Computed values

We ran PBEsol on the (100) surface of Si3C2Ge in I-4m2 (9.8 Å film) (remark: doubtful: the k-mesh, or the interpolation on it, may be too coarse) and found that its average distance from each atom to its closest neighbor is 1.961 angstrom, its film thickness t from the outermost nuclear positions is 9.616 angstrom and its min. internuclear distance is 1.815 angstrom. We ran PBEsol on the (11-20) face of trigonal TaSiC$_{2}$ in P3m1, trigonal (6.4 Å thick) and found that its average distance from each atom to its closest neighbor is 1.890 angstrom, its film thickness t from the outermost nuclear positions is 4.937 angstrom and its min. internuclear distance is 1.803 angstrom. We ran PBE+D3(BJ) on a two-dimensional structure of monoclinic BiSbTe$_{3}$ in Cm, monoclinic (1L) and found that its average distance from each atom to its closest neighbor is 3.036 angstrom, its height difference Δz between the highest and lowest atoms is 7.549 angstrom, its cell length a is 4.289 angstrom and its unit cell dimension b is 22.34 angstrom. We ran PBEsol on the (100) face of tetragonal MnYSi in P4/nmm, tetragonal (3.9 Å thick) and found that its average distance from each atom to its closest neighbor is 2.505 angstrom, its film thickness t from the outermost nuclear positions is 2.038 angstrom and its min. internuclear distance is 2.369 angstrom. We ran PBE+D3(BJ) on a two-dimensional structure of stage-2 LiC$_{12}$ (1L) and found that its average distance from each atom to its closest neighbor is 1.500 angstrom, its height difference Δz between the highest and lowest atoms is 3.708 angstrom and its cell length a is 4.289 angstrom. When the (110) surface of Heusler MnCo2Si in Fm-3m (5.9 Å film) is calculated with PBEsol, the average distance from each atom to its closest neighbor is 2.350 angstrom, the film thickness t from the outermost nuclear positions is 4.141 angstrom and the min. internuclear distance is 2.279 angstrom. We ran PBEsol on the (11-20) face of rhombohedral ZnCoAsBr in R3m, rhombohedral (3.5 Å thick) and found that its average distance from each atom to its closest neighbor is 2.338 angstrom, its film thickness t from the outermost nuclear positions is 2.370 angstrom and its min. internuclear distance is 2.273 angstrom. We ran PBEsol on the (010) surface of wolframite InTaO4 in P2/c (11.6 Å film) and found that its average distance from each atom to its closest neighbor is 1.954 angstrom, its film thickness t from the outermost nuclear positions is 10.24 angstrom and its min. internuclear distance is 1.885 angstrom. We ran PBEsol on the (11-20) face of trigonal SnPdAg$_{2}$ in P3m1, trigonal (4.6 Å thick) and found that its average distance from each atom to its closest neighbor is 2.688 angstrom, its film thickness t from the outermost nuclear positions is 3.630 angstrom and its min. internuclear distance is 2.630 angstrom. We ran PBE on the (110) surface of RhAl3 in P4/mmm (8.1 Å film) and found that its average distance from each atom to its closest neighbor is 2.624 angstrom, its film thickness t from the outermost nuclear positions is 6.232 angstrom and its min. internuclear distance is 2.544 angstrom. When the (11-20) face of rhombohedral HgCdSSe in R3m, rhombohedral (4.2 Å thick) is calculated with PBEsol, the average distance from each atom to its closest neighbor is 2.490 angstrom, the film thickness t from the outermost nuclear positions is 2.753 angstrom and the min. internuclear distance is 2.445 angstrom. When the (100) surface of TiMoSi2 in Pmn21 (7.9 Å film) is calculated with r2SCAN, the average distance from each atom to its closest neighbor is 2.432 angstrom, the film thickness t from the outermost nuclear positions is 5.945 angstrom and the min. internuclear distance is 2.336 angstrom. When the (110) face of Pt2Mo-type Ni$_{2}$V in Immm, orthorhombic (10.2 Å thick) is calculated with PBEsol, the average distance from each atom to its closest neighbor is 2.430 angstrom, the film thickness t from the outermost nuclear positions is 8.078 angstrom and the min. internuclear distance is 2.413 angstrom. When the (10-10) surface of wurtzite ZnTe in P63mc (7.5 Å film) is calculated with PBE, the average distance from each atom to its closest neighbor is 2.602 angstrom, the film thickness t from the outermost nuclear positions is 5.519 angstrom and the min. internuclear distance is 2.557 angstrom. When the (110) face of titanium mononitride (8.9 Å thick) is calculated with PBEsol, the average distance from each atom to its closest neighbor is 2.037 angstrom, the film thickness t from the outermost nuclear positions is 7.400 angstrom and the min. internuclear distance is 1.982 angstrom. When the (11-20) face of rhombohedral GaInNSb in R3m, rhombohedral (5.8 Å thick) is calculated with PBEsol, the average distance from each atom to its closest neighbor is 2.133 angstrom, the film thickness t from the outermost nuclear positions is 4.882 angstrom and the min. internuclear distance is 1.851 angstrom.